Computed values

According to HSE06 on r2SCAN geometries, a Zn atom (bonded to 4 O; 2.36 Å from the defect) at interstitial H (charge -1; as a hydroxyl; nearest metals Zn at 2.4 Å, Ga at 2.4 Å, Ga at 2.5 Å, Ga at 2.6 Å and In at 2.7 Å) in amorphous InGaZnO4 of low density (5.53 g/cm³) (remark: such values missed their lab check; a learned potential made the glass; metals trap two of the electrons, and in HSE06 such forms are almost never as stable as charge +1; includes a lasting rearrangement of the glass) has a C_Q(⁶⁷Zn) of 15.8 MHz.